Task: estimate the LAK on r2SCAN geometries result for 4H-SiC (P63mc) with Se on 2.78% of the Si sites (1.3×10²¹ cm⁻³) (periodic array of neutral dopants, site beside 4 C (quasi-cubic), at the undoped r2SCAN lattice, site symmetry 3m, no spin-orbit coupling) (remark: not checked against measurements; another form is close in energy, and other methods may prefer it).
Answer: calculated in-gap impurity band centroid above the valence band edge 2.22 eV, calculated energy of the in-gap impurity band bottom with respect to the valence band edge 1.75 eV, calculated highest energy of the in-gap dopant band relative to the VB edge 2.61 eV, fractional occupation of the impurity band in the band gap 100 %, projection of the in-gap impurity band onto the Se atom 22 % and fraction of the in-gap impurity band localized on the nearest neighbors of Se 46 %

Q: What does r2SCAN meta-GGA give for As-site-doped GaAs (F-43m) with 3.4×10²⁰ Sn atoms per cm³ (1.56% of that sublattice) (periodically repeated neutral dopants, lattice constants fixed at the undoped r2SCAN values, no SOC) (remark: not checked against measurements; its carriers are neither clearly free nor bound; the valence band edge is ill-defined)?
A: The calculated in-gap impurity band centroid above the valence band edge is 0.05 eV, the calculated energy of the in-gap impurity band bottom with respect to the valence band edge is -0.01 eV, the calculated highest energy of the in-gap dopant band relative to the VB edge is 0.17 eV, the fractional occupation of the impurity band in the band gap is 71 %, the projection of the in-gap impurity band onto the Sn atom is 14 % and the fraction of the in-gap impurity band localized on the nearest neighbors of Sn is 12 %.

Task: estimate the TASK on r2SCAN geometries result for Si3Ge (P-4m2) with O on 6.25% of the Ge sites (7.5×10²⁰ cm⁻³) (ordered alloy, periodic array of neutral dopants, at the undoped r2SCAN lattice, site symmetry mm2, no spin-orbit coupling) (remark: not checked against measurements; the valence band edge is ill-defined).
Answer: calculated in-gap impurity band centroid above the valence band edge 0.60 eV, calculated energy of the in-gap impurity band bottom with respect to the valence band edge 0.41 eV, calculated highest energy of the in-gap dopant band relative to the VB edge 0.92 eV, fractional occupation of the impurity band in the band gap 0.0 %, projection of the in-gap impurity band onto the O atom 1 % and fraction of the in-gap impurity band localized on the nearest neighbors of O 44 %

Task: estimate the HSE06 on r2SCAN geometries result for the P63mc phase of GaN incorporating 1.2×10²¹ P atoms per cm³ in place of 2.78% of its N atoms (periodically repeated neutral dopants, lattice constants fixed at the undoped r2SCAN values, no SOC) (remark: not checked against measurements; the valence band edge is ill-defined).
Answer: calculated in-gap impurity band centroid above the valence band edge 0.24 eV, calculated energy of the in-gap impurity band bottom with respect to the valence band edge 0.12 eV, calculated highest energy of the in-gap dopant band relative to the VB edge 0.38 eV, fractional occupation of the impurity band in the band gap 100 %, projection of the in-gap impurity band onto the P atom 22 % and fraction of the in-gap impurity band localized on the nearest neighbors of P 15 %